First-principles data

| Formula | Symmetry | experiment | Functional | Result |
|---|---|---|---|---|
| ZrIr | Pm$\bar{3}$m | - | OFR2 | μ$_{spin}$(Ir) 0.00 Bohr magnetons |
| rutile SnO$_2$ | - | band gap 3.6 eV (tetragonal) | DFT (PBEsol) | calculated smallest direct band-gap energy E$_g$,dir 0.92 eV |